* NbSiC2 in P63mc, As substituting for C (next to 3 Nb and 1 Si), 1 in 16: PET-OMAD-S (machine-learned potential) substitution energy E_sub 1.01 eV
* In₃Sn in I4/mmm: r2SCAN (remark: doubtful: it includes the strain energy of another functional's geometry) enthalpy of mixing ΔH_mix with respect to pure I4/mmm indium and I4/mmm tin 6.361 meV atom⁻¹